Calculated properties

LAK on r2SCAN geometries run on amorphous-phase InGaZnO4, O atom (bonded to 2 In and 1 Zn; 3.61 Å from the defect) at an O vacancy holding one H (charge -1; as H on metal; the missing O was bonded to 3 In and 1 Ga; nearest metals In at 2.1 Å, In at 2.3 Å, Ga at 2.4 Å, In at 2.6 Å and Ga at 3.7 Å) (remark: such values missed their lab check; a learned potential made the glass; metals trap two of the electrons, and in HSE06 such forms are almost never as stable as charge +1) finished: ¹⁷O QCC (C_Q) = 3.63 MHz